DFT results

| Crystal | Symmetry | Case | Functional | m_e* [m₀] |
|---|---|---|---|---|
| K1 La1 O6 Ti2 | P4/mmm | - | PBE | 0.57 |
| Ge1 O4 Zr1 | P-4m2 | - | PBE | 0.25 |
| tetragonal YOCl | P4/nmm | +3% biaxial strain in the (001) plane | PBE | 0.81 |
| Cd1 Se2 Zn1 | P3m1 | - | PBE | 0.07 |